Simulation summary

Li2HgTe2 (I4/mmm, no. 139) by HSE06 → formation energy -0.65 eV/atom
IrAsTe (P213, no. 198) by WC (remark: doubtful: it includes the strain energy of another functional's geometry) → formation energy -0.42 eV/atom
B20 CoGe (P213) by MACE-MPA-0 (machine-learned potential) → formation energy -0.21 eV/atom
HfSnPtSe3S3 (P1, no. 1) by vdW-DF-cx (remark: doubtful: it includes the strain energy of another functional's geometry) → formation energy -0.73 eV/atom
AgAlSTe (I212121) by r2SCAN → formation energy -0.64 eV/atom
ordered Ge0.2Sn0.8S (R-3m, no. 166) by PBEsol → formation energy -0.42 eV/atom
Sc2InGa3N6 (Pm, no. 6) by SOGGA → formation energy -0.72 eV/atom
ordered Mg0.5Zn0.5Pd (Cmmm, no. 65) by TM → formation energy -0.60 eV/atom
RuCuAl (Cmcm, no. 63) by PBEsol → formation energy -0.15 eV/atom
ordered SrSe0.8Te0.2 (I4/m, no. 87) by r2SCAN+rVV10 → formation energy -2.30 eV/atom
CaAlAsO (P63mc, no. 186) by SOGGA11 → formation energy -1.77 eV/atom
La4Cu2LiZnSi4 (Imm2, no. 44) by HSE06 → formation energy -0.67 eV/atom
BGe2P (I-42d, no. 122) by MS-PBEl → formation energy -0.01 eV/atom
BePbPAs (I212121) by PBEsol → formation energy 0.00 eV/atom
PbCdSn2TeSe3 (Pmmm) by HSE06 → formation energy -0.44 eV/atom
MgPb3S4 (P3m1, no. 156) by r2SCAN → formation energy -0.76 eV/atom